Simulation summary

chalcopyrite zinc silicon nitride, (110) plane strained biaxially by -1% by HSE06 hybrid DFT → lowest optical-branch frequency at the BZ center (negative for an imaginary mode) 188.4 1/cm